Calculated properties

With DFT-r2SCAN, we obtain for La2Pt2O5 (P42/m) an electron density of states mass of 1.3 m_e, an effective density of conduction states at 300 K of 3.6e+19 per cm³, a distance to the next conduction band of 0.67 eV, a hole mass of 5.0 m_e, a hole density of states mass of 7.7 m_e and an effective density of valence states at 300 K of 5.4e+20 per cm³. Calculations on Ba7B4S13 (C2/c) with r2SCAN+rVV10 yield an elastic constant (C44) of 18.6 GPa, an elastic constant (C55) of 23.3 GPa, an elastic constant (C66) of 17.4 GPa, an elastic constant (C15) of -2.1 GPa, an elastic constant (C25) of -1.4 GPa and an elastic constant (C35) of 0.4 GPa. Calculations on C13H10ClNO (P21) with r2SCAN+rVV10 yield a volume of 10.4 Å³/atom. Calculations on CeCo4B4-type ErRh4B4 with DFT-r2SCAN yield an interband ε2 (0.5 eV) of 52, an interband ε2 (0.75 eV) of 40, an interband ε2 (1 eV) of 24, an interband ε2 (1.25 eV) of 26, an interband ε2 (1.5 eV) of 27 and an interband ε2 (2 eV) of 19.